Calculations on HfFe4Au (space group F-43m) with r2SCAN + SOC yield a Hf orbital moment for magnetization along the a axis of -0.047 μ_B, a Fe orbital moment for magnetization along the a axis of 0.044 μ_B and an Au orbital moment for magnetization along the a axis of 0.047 μ_B.